At the TPSS level, BiSbTe3 in #12 shows a calculated energy gap of 0.0 eV. At the r2SCAN level, ZrNbCN in #123 shows a D(E) averaged from about 0.4 eV below to about 0.4 eV above E_F of 0.362 states/eV per atom. At the r2SCAN level, a neutral vacancy on the Si sublattice (V_Si) (site 2 of 2) in ordered Sn0.125Si0.375Ge0.5 in #115 (32-atom supercell, referenced to the pure elements) (remark: doubtful) shows an E_form of 2.9 eV. At the HSE06@PBE level, a sheet of monoclinic InSe in C2/m (4 layers) shows a calculated E_g (direct) of 1.856 eV. As measured, bulk InSe (layered) has a smallest direct gap of 1.42 eV (optical). According to PET-OMat-S (machine-learned potential), the Ag(111) surface (16.8 Å slab) has a γ_surf of 0.7 J/m^2. In the lab, Ag (Fm-3m) shows a mean surface energy of 1.14 J/m². According to r2SCAN, a nanosheet of Hf3ZrSe5S3 has an effective mass of electrons of 0.37 m0. At the LDA level, Se substituting for S (Se_S) (site 1 of 2) in 3R-WS2 in #160 (sublattice concentration 1/24) (remark: doubtful: it includes the strain energy of another functional's geometry) shows an energy of substitution of 1.0 eV. According to PBEsol, Hf substituting for La (Hf_La) in LaAgPb5 in #123 (sublattice concentration 1/4) has a D(E) averaged from about 0.4 eV below to about 0.4 eV above E_F of 0.554 states/eV per atom. According to PBE, a neutral vacancy on the O sublattice (v_O) in rhombohedral V2O3 (supercell of 40 atoms, under vanadium-rich conditions) has an E_form of 1.3 eV. At the PBE+D3(BJ) level, Mo2S3Se in Cm shows a lattice parameter along the a axis of 25.11 Å, a unit-cell parameter b of 3.179 Å, a lattice constant c of 5.501 Å, a density of 5.686 g/cm^3, an average nearest-neighbour interatomic distance of 2.419 Å and a β angle of the conventional unit cell of 102.6 degrees. According to SCAN, a neutral H interstitial defect (H_i) in ScTaB4 in #47 (supercell of 24 atoms) has a D(E) averaged from about 0.4 eV below to about 0.4 eV above E_F of 0.134 states/eV per atom. At the PET-OMat-S (machine-learned potential) level, Ti2VC3 in #71 shows an atomic volume of 10 Å³/atom. According to r2SCAN, Na2Li2AgCl3Br2 in #44 (remark: doubtful: it includes the strain energy of another functional's geometry) has a ΔH_f of -1.7 eV/atom. According to PBE, a (110) film of CdSe (about 8 Å thick, with S for the outermost Se) has an electron affinity χ of 4.9 eV. According to PBE+D3(BJ), a nanosheet of TiS2 in #194 (1 layer thick) has an electron affinity χ of 6.0 eV. According to PBE, the YAuSn(10-10) surface in #186 (4.1 Å slab) has a γ_surf of 1.1 J/m^2.